DFT results

LAK on r2SCAN geometries run on amorphous gallium zinc oxide with an atomic Ga:Zn ratio of 5:1, Ga atom (bonded to 4 O; 2.73 Å from the defect) at an O vacancy (charge +2; the missing O was bonded to 3 Ga; nearest metals Ga at 2.6 Å, Ga at 2.7 Å, Ga at 2.8 Å, Ga at 3.0 Å and Ga at 3.4 Å) (remark: such values missed their lab check; a learned potential made the glass) finished: quadrupole coupling C_Q of ⁷¹Ga = -19.4 MHz